First-principles data

WMoGeSi3 [Amm2], (0 1 0) surface plane, 9.2 Å thin film by PW91 (remark: doubtful: it includes the strain energy of another functional's geometry) → surface energy per unit area 2.0 J m⁻²